ωB97M(2)//PBE0-D3(BJ) gives the gas-phase reaction MoO2(acac)2 → MoO2(CH3C(O)CHC(CH2)O) + Hacac (Hacac: acetylacetone (enol), acac: acetylacetonate) (remark: the same calculation in ωB97M-V missed its lab check on main-group barriers; the saddle lies below the separated products) an enthalpy of activation at 298 K for a single step of 178.2 kJ mol⁻¹.
scalar-relativistic PBE0 gives a two-atom system of uncharged Li and Ca in free space (lowest electronic state found, relative to the separated-atom limit) (remark: not checked against measurements) an interatomic potential energy U(r) at r = 1.3 Å of 8.851 eV, an interatomic potential energy U(r) at r = 1.4 Å of 6.600 eV, an interatomic potential energy U(r) at r = 1.5 Å of 5.092 eV, an interatomic potential energy U(r) at r = 1.6 Å of 4.039 eV, an interatomic potential energy U(r) at r = 1.8 Å of 2.649 eV and an interatomic potential energy U(r) at r = 2 Å of 1.719 eV.
ωB97M-V//ωB97X-D3(BJ) gives the gas-phase dissociation Co(SiH3)⁺ → Co + SiH3⁺ (remark: not checked against measurements) a dissociation energy D_0 of 2.94 eV.
r²SCAN ΔSCF on r²SCAN+rVV10 geometries gives a C atom (in C9H24HfN3O3; bonded to H, N, C and O) of the adsorbed product of the step O-Hf(NEtMe)3* + O3 → O-Hf(NEtMe)2(NMeCHMe-OOOH)* (earlier: Hf(NEtMe)4 binds at O-H and loses NEtMe as HNEtMe) on (101) surface of α-cristobalite SiO₂ with a single-silanol density of 4.9 nm⁻² (coverage 0.61 × 10¹⁴ cm⁻²) (remark: its lab check passed, but had no case like this; the product may have lower forms) a binding energy E_b of the carbon 1s level with respect to the vacuum level of the surface without adsorbates (calibrated to one measured line) of 292.36 eV.
PBEsol on r²SCAN+rVV10 geometries gives perovskite-type CaHfO₃ ((001)-oriented film under +1% biaxial strain, space group P21/m, pseudocubic setting with a ≤ b) (remark: this method missed its lab check) an a-axis high-frequency permittivity ε_∞ of 4.46, a bb component of the electronic dielectric tensor of 4.40 and a high-frequency dielectric constant along c of 4.44.
B2GP-PLYP-D3(BJ)//ωB97X-D3(BJ) predicts that the gas-phase dissociation SiF2(OiPr) → SiF2 + OiPr (remark: not checked against measurements) has a bond dissociation energy at 0 K of 3.01 eV.
ωB97M-V//ωB97X-D3(BJ) gives gaseous SiMe3(nPr) (name: trimethyl(propyl)silane) a cation relaxation energy (E_relaxed − E_neutral geometry) of -0.99 eV.
PBE0-D3(BJ)//ωB97X-D3(BJ) predicts that the gas-phase dissociative electron attachment e⁻ + PH(NMe2) → P(NMe2)⁻ + H (remark: not checked against measurements) has a 0 K thermochemical threshold energy of 2.48 eV.
transition-state theory on rev-vdW-DF2//r²SCAN+rVV10 predicts that the reaction [C5H7O2]* + Mo(PhEt)2 → [C5H7O2]Mo(PhEt)* + PhEt (Mo(PhEt)2 = bis(ethylbenzene)molybdenum) at a full inhibitor layer of acetylacetone (enol) (bound by Hacac + NH2* → C5H7O2* + NH3; 3.4 per nm²), less one molecule per cell, on amorphous Si3N4 with 4.3 NH2 and 4.3 NH per nm² (1.16 nm² cell, gas at 10 Pa) (remark: not checked against measurements; crowded by its periodic images; from a constrained structure, not a true saddle; its edge-sharing tetrahedra may be unusually reactive; one patch of a glass that a learned potential made; the slab has a lower form; the top may be a constrained point on the way into the layer; with estimated vibrations) has an Arrhenius E_a of the reaction from the adsorbed state at 250 °C of 1.39 eV and a decadic logarithm of the rate coefficient in s⁻¹ for reaction out of the adsorbed state at 250 °C of -1.8.
B2GP-PLYP-D3(BJ)//ωB97X-D3(BJ) gives the gas-phase dissociative ionization e⁻ + CrO2I2 → CrOI2⁺ + O + 2 e⁻ (remark: not checked against measurements; the double hybrid and the other functionals disagree; a ground state's spin is unsure) a 0 K thermochemical threshold energy of 15.92 eV.
r²SCAN-D4//ωB97X-D3(BJ) predicts that the gas-phase dissociative electron attachment e⁻ + InMe(OH)2 → In(OH)2 + CH3⁻ (remark: not checked against measurements) has a 0 K thermochemical threshold energy of 2.47 eV.
r2SCAN meta-GGA predicts that an O atom (bonded to 1 In, 1 Ga and 1 Zn; 3.12 Å from the defect) at an O vacancy holding one H (charge +1; as H on metal; the missing O was bonded to 2 In and 2 Zn; nearest metals Zn at 1.8 Å, Zn at 1.9 Å, In at 2.0 Å, In at 2.6 Å and In at 3.7 Å) in amorphous InGaZnO_x (In/Ga/Zn molar ratio 4/2/3) (remark: not checked against measurements; a learned potential made the glass; without the cell's charged background, about 0.2 eV higher per unit of positive charge; with the core hole its sign may differ) has an O 1s BE shift (initial state only) vs. mean O BE of the defect-free film of -0.22 eV and a defect-induced initial-state shift in the O 1s binding energy of the same atom of 0.07 eV.
HSE06 on r²SCAN+rVV10 geometries predicts that an antiparallel bilayer of MoSi2N4 in AbBcBbA BaAcAaB stacking (stacking sequence read from the bottom up, capital letters denote anions) (remark: not checked against measurements) has a calculated energy gap of 2.3 eV.
transition-state theory on r²SCAN+rVV10 with PBEsol's prefactor gives a lone Al ad-atom on Mo(100) (remark: this method missed its lab check on barriers; the slab's magnetism may be an artefact) a k_hop per path along the easiest direction (T = 25 °C) of 1.5e-11 s⁻¹, a k_hop per path along the easiest direction (T = 100 °C) of 8.4e-07 s⁻¹, a k_hop per path along the easiest direction (T = 250 °C) of 0.22 s⁻¹ and a k_hop per path along the easiest direction (T = 400 °C) of 220 s⁻¹.
TASK gives near-interface W_In after H addition in a stack of amorphous Al₂O₃ on (001)-oriented bixbyite In₂O₃ (in the bixbyite In₂O₃ region, d = 6.6 Å from interface 1) (remark: one site in one model; one charge is only metastable; the passivant doesn't stay bonded at the defect; the same calculation in HSE06 missed its lab check) an E_V-referenced ε(+3/+2) of bixbyite In₂O₃ of 2.80 eV.
HSE06 hybrid DFT gives La,Ga-codoped t-Hf₀.₅Zr₀.₅O₂ (P42/nmc) with 6.25% La and 6.25% Ga on the cation sublattice and 3.12% of O sites vacant for charge compensation (fully relaxed Hf₁₄Zr₁₄La₂Ga₂O₆₂ supercell, one special quasi-random structure) (remark: the same calculation in r2SCAN+rVV10 missed its lab check; the tetragonal cell is distorted, and is tetragonal only on average; the cell is held, and may deform if free) a mean static k value at fixed strain of 32.1, an ε_min^S (static, smallest principal value) of 25.4, an intermediate principal clamped static permittivity ε^S of 32.3 and a greatest principal value of the static relative permittivity tensor at zero strain change of 38.8.